rhombohedral Al₂GaIn₄P₇ (R3m, No. 160)
functional: MACE-MPA-0+D3(BJ) (machine-learned potential)
min. optical phonon freq. at Γ (imag. as negative): 34.79 cm⁻¹